compound & symmetry & method & result \\
\hline
LiSrTlSn & R3m & r2SCAN meta-GGA & D(E$_F$) with spin-orbit interaction 0.22 per eV per atom \\
Ba2MgCu3Sn4 & P-4m2 & r2SCAN meta-GGA & D(E$_F$) with spin-orbit interaction 0.43 per eV per atom \\
YMg$_2$Au$_8$ & C2/m, monoclinic & r2SCAN meta-GGA & D(E$_F$) with spin-orbit interaction 0.26 per eV per atom \\
IrV3Te8 & C2/m & r2SCAN+rVV10 & D(E$_F$) with spin-orbit interaction 0.37 per eV per atom \\
Hf$_3$Ga$_5$ & Cmcm, orthorhombic & r2SCAN meta-GGA & D(E$_F$) with spin-orbit interaction 0.35 per eV per atom \\
LaNi$_2$Bi$_2$ & P4/nmm, tetragonal & r2SCAN meta-GGA & D(E$_F$) with spin-orbit interaction 0.45 per eV per atom \\
Fe2RhPt6 & C2/m & r2SCAN meta-GGA & D(E$_F$) with spin-orbit interaction 0.76 per eV per atom; cohesion energy calculated with SO coupling 5.23 eV/atom \\
Mg$_2$InBi & P4/mmm, tetragonal & r2SCAN+rVV10 & D(E$_F$) with spin-orbit interaction 0.32 per eV per atom \\
Ti$_5$Co$_4$Ir & P4/mmm, tetragonal & r2SCAN meta-GGA & D(E$_F$) with spin-orbit interaction 0.53 per eV per atom; cohesion energy calculated with SO coupling 5.34 eV/atom \\
Po$_3$Br & P$\bar{1}$, triclinic & r2SCAN+rVV10 & D(E$_F$) with spin-orbit interaction 0.11 per eV per atom \\
Mn2Pd8Sb & C2/m & r2SCAN meta-GGA & D(E$_F$) with spin-orbit interaction 0.35 per eV per atom \\
La$_5$Ag$_4$Au & P4/mmm, tetragonal & r2SCAN meta-GGA & D(E$_F$) with spin-orbit interaction 0.76 per eV per atom \\
Ti$_5$CuSn$_3$ & P6$_3$/mcm, hexagonal & r2SCAN meta-GGA & D(E$_F$) with spin-orbit interaction 0.64 per eV per atom \\
Ta$_4$Nb$_2$Ge$_3$C$_3$ & C2/c, monoclinic & r2SCAN meta-GGA & D(E$_F$) with spin-orbit interaction 0.31 per eV per atom \\
Bi$_3$OSe$_3$ & P6$_3$/m, hexagonal & r2SCAN+rVV10 & D(E$_F$) with spin-orbit interaction 0.28 per eV per atom \\
LaY2Sn7 & Cmmm & r2SCAN meta-GGA & D(E$_F$) with spin-orbit interaction 0.37 per eV per atom \\